Q: What does PBE give for CsScMo2O8 (P-3m1) (-0.5% uniaxial strain along [1-100])?
A: The effective mass of electrons is 1.18 m₀.

Task: estimate the PBEsol result for BaSnTi2O6 (Imm2).
Answer: effective mass of electrons 0.89 m₀

Task: estimate the PBEsol result for cubic ordered Al<sub>0.25</sub>In<sub>0.75</sub>N (P-43m, No. 215).
Answer: effective mass of electrons 0.06 m₀

Task: estimate the r2SCAN+rVV10 result for cubic La<sub>2</sub>Mn<sub>2</sub>O<sub>7</sub> (Fd-3m, No. 227).
Answer: effective mass of electrons 1.02 m₀

Task: estimate the PBEsol result for monoclinic ordered GeSe<sub>0.25</sub>Te<sub>0.75</sub> (C2/m, No. 12) (remark: doubtful: the gap is so narrow that the bands may be inverted).
Answer: effective mass of electrons 0.03 m₀

Task: estimate the WC result for polar orthorhombic ZrO<sub>2</sub> (biaxially strained by -2% in the (001) plane).
Answer: effective mass of electrons 1.13 m₀

Task: estimate the PBE result for tetragonal AlB<sub>3</sub>N<sub>4</sub> (P-4m2, No. 115) (biaxially strained by +3% in the (110) plane).
Answer: effective mass of electrons 0.49 m₀

Q: What does PBEsol give for monoclinic YCuSe<sub>2</sub> (P2<sub>1</sub>/c, No. 14)?
A: The effective mass of electrons is 0.22 m₀.

Task: estimate the PBEsol result for GaAlBN3 (P3m1) (at 7.5 GPa).
Answer: effective mass of electrons 0.40 m₀

Q: What does r2SCAN give for tetragonal ordered Na<sub>0.5</sub>Li<sub>0.5</sub>I<sub>3</sub>O<sub>8</sub> (P-4, No. 81) (remark: doubtful)?
A: The effective mass of electrons is 1.29 m₀.

Q: What does PBE give for a nanosheet of V<sub>2</sub>O<sub>5</sub> (+2.4% uniaxial strain along the shortest lattice vector, other dimensions fixed) (remark: doubtful)?
A: The effective mass of electrons is 2.25 m₀.

Task: estimate the PBEsol result for Cs<sub>3</sub>Bi<sub>2</sub>Br<sub>9</sub> perovskite (+1.5% uniaxial strain parallel to [1-100]).
Answer: effective mass of electrons 0.37 m₀